transition-state theory on HSE06-D3(BJ)//r²SCAN+rVV10 run on non-crystalline SiO2 with 4.1 surface OH groups per square nanometer, reaction O-H* + HfCp(NMe2)3 → O-Hf(C5H5)(NMe2)2* + HNMe2 (HfCp(NMe2)3 = (cyclopentadienyl)tris(dimethylamido)hafnium) at a full inhibitor layer of benzotriazole (bound by benzotriazole + OH* → C6H4N3* + H2O; 2.1 per nm²), less one molecule per cell,, 1.45 nm² supercell, gas pressure 10 Pa (remark: not checked against measurements; from a constrained structure, not a true saddle; one patch of a glass that a learned potential made; the reference layer relaxed to a lower form; the slab has a lower form; with estimated vibrations) finished: log10(net TOF / s⁻¹) at 150 °C, without competing reactions = 4.0, log10(net TOF / s⁻¹) at 250 °C, without competing reactions = 2.7, log10(net TOF / s⁻¹) at 350 °C, without competing reactions = 1.5
transition-state theory on rev-vdW-DF2//r²SCAN+rVV10 run on non-crystalline Si3N4 with 4.3 surface NH2 and 4.3 surface NH per square nanometer, reaction [C2H3O2]* + HfI4 → I* + [C2H3O2]HfI3 at a full inhibitor layer of acetic acid (bound by AcOH + NH2* → C2H3O2* + NH3; 4.3 per nm²), less one molecule per cell,, 1.16 nm² supercell, gas pressure 10 Pa (remark: not checked against measurements; its edge-sharing tetrahedra may be unusually reactive; one patch of a glass that a learned potential made; the slab has a lower form; with estimated vibrations) finished: log10(net TOF / s⁻¹) at 150 °C, without competing reactions = -14.8, log10(net TOF / s⁻¹) at 250 °C, without competing reactions = -10.1, log10(net TOF / s⁻¹) at 350 °C, without competing reactions = -8.7
transition-state theory on rev-vdW-DF2//r²SCAN+rVV10 run on bare Cu(111), reaction HfCp(NMe2)3 → Hf(C5H5)(NMe2)2* + NMe2* (HfCp(NMe2)3 = (cyclopentadienyl)tris(dimethylamido)hafnium) at a full inhibitor layer of ethanol (bound by EtOH → C2H5O* + ½ H2; 4.7 per nm²), 1.48 nm² cell, gas at 10 Pa (remark: not checked against measurements; a surface atom is drawn up, over an unknown barrier; an unconfirmed saddle; includes a rearrangement of the surface; the inhibitors move aside, over an unknown barrier; the product can fall back, so it assumes a further step that takes 1 s; with estimated vibrations) finished: log10(net TOF / s⁻¹) at 150 °C, without competing reactions = -23.1, log10(net TOF / s⁻¹) at 250 °C, without competing reactions = -22.0, log10(net TOF / s⁻¹) at 350 °C, without competing reactions = -21.2
transition-state theory on optB88-vdW//r²SCAN+rVV10 run on bare TiN(100) slab, reaction Mo(PhEt)2 → Mo(PhEt)* + PhEt* (Mo(PhEt)2 = bis(ethylbenzene)molybdenum) at a full inhibitor layer of butanal (bound by butanal → C4H7O* + ½ H2; 5.6 per nm²), less one molecule per cell,, 1.78 nm² supercell, gas pressure 10 Pa (remark: not checked against measurements; from a constrained structure, not a true saddle; the final products' energy is unknown; with estimated vibrations) finished: log10(net TOF / s⁻¹) at 150 °C, without competing reactions = -88.4, log10(net TOF / s⁻¹) at 250 °C, without competing reactions = -71.8, log10(net TOF / s⁻¹) at 350 °C, without competing reactions = -60.6
transition-state theory on HSE06-D3(BJ)//r²SCAN+rVV10 run on non-crystalline Al2O3 with 7.2 surface OH groups per square nanometer, reaction CoCp(CO)2 → Co(CO)2* + C5H5* (CoCp(CO)2 = dicarbonyl(cyclopentadienyl)cobalt), 1.11 nm² supercell, gas pressure 10 Pa (remark: r2SCAN+rVV10 missed its lab check on sticking probabilities; a higher saddle may lie on the way; includes a surface proton's move; one patch of a glass that a learned potential made; other bonds change too; the product can fall back, so it assumes a further step that takes 1 s; the product is barely a minimum; the saddle covers only part of the step; the slab has a lower form; with estimated vibrations) finished: log10(net TOF / s⁻¹) at 150 °C, without competing reactions = -27.1, log10(net TOF / s⁻¹) at 250 °C, without competing reactions = -24.7, log10(net TOF / s⁻¹) at 350 °C, without competing reactions = -23.0, log10(net TOF / s⁻¹) at 450 °C, without competing reactions = -21.7
transition-state theory on r²SCAN+rVV10 run on bare ruthenium(0001), reaction butanal → C4H7O* + H* (by C-H scission), 1.01 nm² supercell, gas pressure 10 Pa (remark: this method missed its lab check on sticking probabilities; assumes that the H is carried off) finished: log10(net TOF / s⁻¹) at 150 °C, without competing reactions = 4.5, log10(net TOF / s⁻¹) at 250 °C, without competing reactions = 4.4, log10(net TOF / s⁻¹) at 350 °C, without competing reactions = 4.4, log10(net TOF / s⁻¹) at 450 °C, without competing reactions = 4.4
transition-state theory on r²SCAN+rVV10 run on non-crystalline HfO2 with 6.7 surface OH groups per square nanometer, reaction O-[C8H11O2Si]* + Hf(NMe2)4 → O-Hf(NMe2)3* + [C8H11O2Si]NMe2* (Hf(NMe2)4 = tetrakis(dimethylamido)hafnium) at a full inhibitor layer of trimethoxy(phenyl)silane (bound by SiPh(OMe)3 + H* → SiC8H11O2* + CH4O; 2.5 per nm²), 1.19 nm² supercell, gas pressure 10 Pa (remark: not checked against measurements; from a constrained structure, not a true saddle; one patch of a glass that a learned potential made; the final products' energy is unknown; with estimated vibrations) finished: log10(net TOF / s⁻¹) at 150 °C, without competing reactions = -51.4, log10(net TOF / s⁻¹) at 250 °C, without competing reactions = -43.0, log10(net TOF / s⁻¹) at 350 °C, without competing reactions = -37.4
transition-state theory on r²SCAN+rVV10 run on bare tungsten(110), reaction SiMe3(NEt2) → SiMe3* + NEt2* (SiMe3(NEt2) = (diethylamino)trimethylsilane), 1.13 nm² supercell, gas pressure 10 Pa (remark: this method missed its lab check on sticking probabilities; with estimated vibrations) finished: log10(net TOF / s⁻¹) at 150 °C, without competing reactions = 3.0, log10(net TOF / s⁻¹) at 250 °C, without competing reactions = 1.6, log10(net TOF / s⁻¹) at 350 °C, without competing reactions = 0.7, log10(net TOF / s⁻¹) at 450 °C, without competing reactions = 0.0
transition-state theory on optB88-vdW//r²SCAN+rVV10 run on bare molybdenum(110), reaction SiMe2(NMe2)2 → C6H17N2Si* + H* (by C-H scission; SiMe2(NMe2)2 = bis(dimethylamino)dimethylsilane), 1.12 nm² supercell, gas pressure 10 Pa (remark: r2SCAN+rVV10 missed its lab check on sticking probabilities; assumes that the H is carried off; crowded by its periodic images; with estimated vibrations) finished: log10(net TOF / s⁻¹) at 150 °C, without competing reactions = 4.3, log10(net TOF / s⁻¹) at 250 °C, without competing reactions = 4.3, log10(net TOF / s⁻¹) at 350 °C, without competing reactions = 4.2, log10(net TOF / s⁻¹) at 450 °C, without competing reactions = 4.2
transition-state theory on optB88-vdW//r²SCAN+rVV10 run on Si(100) (2×1) reconstructed surface with every dimer atom capped by one Cl, reaction Cl* + GeH4 → H* + GeH3Cl, 1.18 nm² supercell, gas pressure 10 Pa (remark: r2SCAN+rVV10 missed its lab check on sticking probabilities) finished: log10(net TOF / s⁻¹) at 150 °C, without competing reactions = -14.9, log10(net TOF / s⁻¹) at 250 °C, without competing reactions = -11.7, log10(net TOF / s⁻¹) at 350 °C, without competing reactions = -9.5, log10(net TOF / s⁻¹) at 450 °C, without competing reactions = -7.9
transition-state theory on rev-vdW-DF2//r²SCAN+rVV10 run on hydroxylated monoclinic ZrO2(-111), with 4.5 bridging OH per nm², reaction Ru(tmm)(CO)3 → Ru(tmm)(CO)2* + CO (Ru(tmm)(CO)3 = tricarbonyl(trimethylenemethane)ruthenium) at a full inhibitor layer of acetylacetone (enol) (bound by Hacac + OH* → C5H7O2* + H2O; 3.0 per nm²), 1.33 nm² cell, gas at 10 Pa (remark: not checked against measurements; from a constrained structure, not a true saddle; the final products' energy is unknown; with estimated vibrations) finished: log10(net TOF / s⁻¹) at 150 °C, without competing reactions = -45.8, log10(net TOF / s⁻¹) at 250 °C, without competing reactions = -37.2, log10(net TOF / s⁻¹) at 350 °C, without competing reactions = -31.4
transition-state theory on rev-vdW-DF2//r²SCAN+rVV10 run on W native oxide, modeled as a-WO3 with 4.1 OH/nm², reaction O-H* + RuCpEt(CO)2 → O-Ru(C5H5)(CO)2* + C2H6 (RuCpEt(CO)2 = dicarbonyl(cyclopentadienyl)(ethyl)ruthenium), 1.46 nm² supercell, gas pressure 10 Pa (remark: this method missed its lab check on sticking probabilities; a lower path may exist; one patch of a glass that a learned potential made) finished: log10(net TOF / s⁻¹) at 150 °C, without competing reactions = -1.2, log10(net TOF / s⁻¹) at 250 °C, without competing reactions = -1.2, log10(net TOF / s⁻¹) at 350 °C, without competing reactions = -1.1, log10(net TOF / s⁻¹) at 450 °C, without competing reactions = -1.1